Calculated properties

With MACE-MPA-0 (machine-learned potential), we obtain for CdCo6Ge6 (cadmium cobalt germanide) (P6/mmm, no. 191) a volume per atom of 13.4 Å³/atom. With GGA-PBEsol, we obtain for In5N2P3 (Imm2, no. 44) (under uniaxial strain of -2.25% in the [100] direction, other dimensions fixed) a theoretical energy gap of 0.00 eV. Calculations on Hg5S4Se (R3m, no. 160) with LDA (remark: doubtful: it includes the strain energy of another functional's geometry) yield a ΔE_f of -0.33 eV/atom. Calculations on AgAuO (silver gold oxide) (Cmme, no. 67) with r²SCAN yield a volume per atom of 17.7 Å³/atom.